At the PET-OMAD-S (machine-learned potential) level, SrPd₅ [P6/mmm, No. 191] (remark: without LO-TO splitting) shows a maximum zone-center phonon frequency (no LO-TO splitting) of 254 cm⁻¹.
At the AM05 level, barium antimonate [P3̄1m, No. 162] shows an electron effective mass of 0.43 m_0.
According to PBEsol, Ag₃Cu₃Sn₂ [P6̄m2, No. 187] has a theoretical electronic band gap of 0.00 eV.
As measured, unstrained LiI (NaCl structure, Fm-3m) has a band gap of 6.1 eV. According to GW (G0W0 from PBE), LiI [Fm-3m] (+1% uniaxial strain along [001]) has a theoretical min. direct gap of 6.209 eV.